Simulation summary

Formula  Space group  Case  Functional  Remark  Result
B2NP  Pmc2_1  -  HSE12  -  calculated bandgap energy 2.01 eV
Mg4CuZn  I422  (100)-oriented surface, slab thickness = 9.8 Å  HSE  -  calculated bandgap energy 0.00 eV
Mg2HgZnSe4  I-42m  -  GGA-PBEsol  -  elastic Debye temperature θ_D 208.4 K
Ra2MgF6  I4/mmm  -  PET-MAD-S 1.6 (machine-learned potential)  -  frequency of the lowest Γ-point optical mode (negative values denote imaginary frequencies) 54.93 cm^-1
NiV2F12  P-1  sheet, 2 layers  LDA+U  -  ionization potential (IP) 9.24 eV
Ta3Mo2  R-3m  neutral Va_Mo, 35-atom simulation cell, Ta-rich chemical potentials  r²SCAN  -  formation enthalpy 3.11 eV
Ni4In6BiSb  Amm2  -  SevenNet-0 (machine-learned potential)  -  E_f -0.13 eV per atom
zirconium silicate (ZrSiO4)  I4_1/amd  Cr_Si, substitution level 1/8  r2SCAN+rVV10  -  substitution energy 3.63 eV
Pt6Ag5  C2/m  (100)-oriented surface, slab thickness = 22.1 Å  r²SCAN  -  N(E) within ~0.2 eV of E_F 0.680 states/eV per atom
UVC2  Pnma  neutral Va_U, 32-atom cell, μ_i = μ_i(pure element)  r²SCAN  -  formation enthalpy 5.70 eV
Ti4TaRu  C2/m  (010)-oriented surface, slab thickness = 11.1 Å  r²SCAN  -  mean nearest-neighbor separation 2.588 Å; distance between the top and bottom atomic planes of the slab 9.085 Å; closest atom–atom distance 2.526 Å
WMoRh2  Pmm2  neutral Va_W, 32-atom cell, μ_i = μ_i(pure element)  HSE  doubtful: it includes the strain energy of another functional's geometry  formation enthalpy 3.20 eV